{"formula": "trigonal GaGeAs₂", "sg": "P3̄m1", "xc": "r2SCAN+rVV10", "formation energy [eV/atom]": -0.16}
{"formula": "orthorhombic V₄CaO₁₁", "sg": "Cmcm", "xc": "HSE06", "calculated band gap [eV]": 3.78}
{"formula": "beta-nickel niobate", "xc": "r2SCAN+U", "shear modulus [GPa]": 70, "Young's modulus [GPa]": 185}
{"formula": "monoclinic Rb₂BrCl₅", "sg": "P2₁/m", "xc": "r2SCAN+rVV10", "volume [Å³/atom]": 29.6}
{"formula": "cubic In₂CdMg", "sg": "F4̄3m", "xc": "r2SCAN+rVV10", "net magnetic moment [μB/atom]": 0.00}
{"formula": "tetragonal Zr₂Sc₃N₅", "sg": "I4/mmm", "xc": "r2SCAN+rVV10", "volume [Å³/atom]": 11.6}
{"formula": "GdCuO2", "sg": "R-3m", "case": "temperature: 300", "xc": "Boltzmann equation in PET-OMat, on a structure that the potential relaxed and DFT didn't", "share of the lattice thermal conductivity that is tunnelling between modes at 300 K by the Boltzmann equation in a learned potential [%]": 0.86, "share of the heat-carrying phonons' scattering that is by four-phonon collisions at 300 K by the Boltzmann equation in a learned potential [%]": 20.4, "free path beyond which half of the heat is carried at 300 K by the Boltzmann equation in a learned potential [nm]": 118.0, "lattice thermal conductivity along a at 300 K by the Boltzmann equation in a learned potential [W/(m K)]": 12.37, "lattice thermal conductivity along b at 300 K by the Boltzmann equation in a learned potential [W/(m K)]": 12.37, "lattice thermal conductivity along c at 300 K by the Boltzmann equation in a learned potential [W/(m K)]": 16.86}
{"formula": "boron subarsenide (B₆As)", "xc": "r²SCAN", "volume [Å³/atom]": 9.2}
{"formula": "cubic CrAcO₃", "sg": "Pm3̄m", "xc": "r²SCAN", "formation energy [eV/atom]": -3.19}
{"formula": "monoclinic SnBeLi₂Te₄", "sg": "Pc", "xc": "r2SCAN+rVV10", "calculated least direct gap [eV]": 1.51}
{"formula": "MgVS2", "sg": "R-3m", "case": "temperature: 300, grain: 20, mass of: V, mass: 24.3", "xc": "Boltzmann equation in r2SCAN+rVV10, with V's mass set to 24.3", "remark": "without scattering by spins", "mean lattice thermal conductivity at 300 K by the Boltzmann equation in r2SCAN, with one element's mass changed [W/(m K)]": 19.13, "lattice thermal conductivity in its best direction at 300 K by the Boltzmann equation in r2SCAN, with one element's mass changed [W/(m K)]": 19.61, "lattice thermal conductivity in its worst direction at 300 K by the Boltzmann equation in r2SCAN, with one element's mass changed [W/(m K)]": 18.19, "ratio of the best direction's lattice thermal conductivity to the worst's at 300 K by the Boltzmann equation in r2SCAN, with one element's mass changed": 1.08, "mean lattice thermal conductivity with one isotope of each element at 300 K by the Boltzmann equation in r2SCAN, with one element's mass changed [W/(m K)]": 20.00, "lattice thermal conductivity along a at 300 K by the Boltzmann equation in r2SCAN, with one element's mass changed [W/(m K)]": 19.61}
{"formula": "rhombohedral Sn₂Ge₃Te₅", "sg": "R3m", "case": "temperature: 600, bands: hse06, carriers: electrons, doping: 19", "xc": "strained cells' stresses (r2SCAN+rVV10)", "longitudinal modulus, as AMSET was given it [GPa]": 70}